Calculated properties

Sc3In2GaN6 (space group P3m1); DFT (PBEsol); mean electron mass 0.36 electron masses
hexagonal Li6PAs (space group P-6m2), biaxial ε∥ = +3%, (10-10) plane; DFT (PBEsol); mean electron mass 0.30 electron masses
molybdenum tungsten sulfide MoW3S8, nanosheet; GFN1-xTB (tight binding); mean electron mass 0.46 electron masses
Y3Sc2InN6 (space group P2/m), +1.5% uniaxial strain along [100]; PW91; mean electron mass 0.26 electron masses
tetragonal sodium lanthanum titanate (NaLaTi2O6) (space group P4/mmm); r2SCAN meta-GGA (remark: doubtful); mean electron mass 0.66 electron masses
rhombohedral BiSb3S3Te3 (space group R3m); PBE+D3(BJ); mean electron mass 0.19 electron masses
monoclinic MgVAsO6 (space group Cm); DFT (PBEsol); mean electron mass 2.96 electron masses
In4Ga4SSe7 (space group Pm), +1.2% uniaxial strain along [010]; PBE+D3(BJ); mean electron mass 0.09 electron masses